DFT results

Crystal & Space group & System & Theory & Remark & Average electron effective mass [m0] \\
\hline
rhombohedral Ag3F8H4Li & R-3m, No. 166 & 6 GPa & DFT-PBEsol & - & 0.58 \\
jadeite (NaAlSi2O6) & C2/c & -0.75% biaxial strain in the (001) plane & DFT-r2SCAN & - & 0.44 \\
WMoTe4 & P-6m2 & - & r²SCAN+rVV10 & - & 0.46 \\
monoclinic GeO6Si2 & C2, No. 5 & - & rev-vdW-DF2 & - & 0.52 \\
clinoenstatite-type magnesium metagermanate & - & uniaxial strain ε = +4.5% along [001] & DFT-PBE & - & 0.34 \\
rhombohedral MgO6Si2Zn & R3, No. 146 & +1% (10-10) biaxial strain & DFT-PBEsol & - & 0.38 \\
Mg2GeO4 & Fd-3m & +1% biaxial strain in the (110) plane & DFT-PBEsol & - & 0.31 \\
Hf2S2Se4Zr & - & atomically thin sheet, +1.5% in-plane uniaxial strain perpendicular to the shortest lattice vector & DFT-PBEsol & doubtful & 0.36 \\
monoclinic CdMg5Te6 & C2, No. 5 & - & DFT-r2SCAN & - & 0.38 \\
tetragonal BrClLi6O2 & P4/mmm, No. 123 & - & PBEsol+D3(BJ) & doubtful & 0.41 \\
cubic potassium niobium oxide & - & - & DFT-PBE & doubtful & 0.39 \\
orthorhombic Mg2O5Zn3 & Imm2, No. 44 & uniaxial strain ε = -4.5% along [100] & DFT-PBE & - & 0.24 \\